DFT results

tetragonal KLiSe (P4/nmm) by diffusion Monte Carlo on cohesion (with LDA's fixed nodes, against r²SCAN+rVV10) => DMC correction to the cohesive energy -0.01 eV per atom
orthorhombic Pr2Pd3P4 (C222) by DFT (r2SCAN) => shear modulus G 61 GPa, elastic modulus 157 GPa
orthorhombic CsPr2Ag3Te5 (Cmcm) by r²SCAN+rVV10 => incompressibility 36 GPa
TaGe (P213), (201) surface by DFT (r2SCAN) => electron work function 4.33 eV
monoclinic Cd2Ge2As3P (C2) by DFT (r2SCAN) => density 5.30 g/cm3, formation energy with respect to competing phases 2 meV per atom, energy of cohesion 2.89 eV per atom
monoclinic LaSnF7 (P2_1/c) by DFT (r2SCAN) => shear modulus G 25 GPa, elastic modulus 61 GPa
monoclinic NaRh(SO4)2 (C2/m) by r²SCAN+rVV10 => mean atomic volume 11.8 Å^3/atom
CuZrTiS4 (Imma) by DFT (r2SCAN) => mean atomic volume 19.0 Å^3/atom
tetragonal Ba3AlO5(100) slab (I4/mcm) by DFT (r2SCAN) => γ_surf 0.72 J/m²
hexagonal Zr2VMn3 (P6_3/mmc) by DFT (r2SCAN) (remark: the magnetic order is undecided) => magnetic moment 0.67 μB per atom
tetragonal Ba2Ca2As2O(001) slab (I4/mmm) by r²SCAN+rVV10 => γ_surf 0.43 J/m²
Th2Rh3Sn5 (Cmc21) by DFT (r2SCAN) => density 10.32 g/cm3, formation energy with respect to competing phases -20 meV per atom, energy of cohesion 5.18 eV per atom, DOS(E_F) 0.30 per eV per atom
orthorhombic Ba4B2ON4 (Cmce) by DFT (r2SCAN) => density 5.06 g/cm3, formation energy with respect to competing phases -2 meV per atom, energy of cohesion 5.37 eV per atom [observed: Ba4B2ON4 (orthorhombic): density 5.081 g/cm³ (calculated from X-ray cell)]
NaBaBS3 (C2/m), (010) surface by r²SCAN+rVV10 => γ_surf 0.54 J/m²
Cs2KMg2F7 (I4/mmm) by hybrid DFT (HSE06) => calculated band gap E_g 8.63 eV
tetragonal MgHg4Te5 (I-4m2) by r²SCAN+rVV10 => heat of formation -0.33 eV per atom
Li2CrO3 (C2/c) by r²SCAN+U => density 3.19 g/cm3, formation energy with respect to competing phases 3 meV per atom
orthorhombic K3FeO4 (potassium ferrate(V)) (Pnma) by r²SCAN+U => density 2.93 g/cm3, formation energy with respect to competing phases 3 meV per atom
half-Heusler TaCoSn by DFT (r2SCAN) => density 11.48 g/cm3, formation energy with respect to competing phases -110 meV per atom, energy of cohesion 5.56 eV per atom
Li4Fe3AlO8 (R-3m), transition: Néel by HSE06 fit to orders => T_N^MF (HSE06, energy mapping) 120 K, Weiss temperature θ from exchange constants fitted to HSE06 spin-configuration energies 105 K, magnon bandwidth from HSE06 energy mapping 23 meV, HSE06 magnon velocity v_m by the energy-mapping method 0.6 km/s
cubic Sr2FeAlO6 (Fm-3m) by r²SCAN+U => net magnetisation per magnetic atom with non-collinear spins allowed 0.00 μ_B
triclinic SbPS4 (antimony thiophosphate) (P-1), (013) surface by r²SCAN+rVV10 => γ_surf 0.13 J/m²
ZrMnSi2 (Pbam) by DFT (r2SCAN) => shear modulus G 107 GPa, elastic modulus 255 GPa
rhombohedral AlSiS (R-3m) by GW (G0W0 from r²SCAN) => calculated band gap E_g 1.82 eV